Within r2SCAN meta-GGA, Mg2PtPd intermetallic (#65) is found to have a lattice parameter a of 6.044 Å, a cell parameter along the b axis of 6.839 Å and a lattice parameter c of 3.005 Å.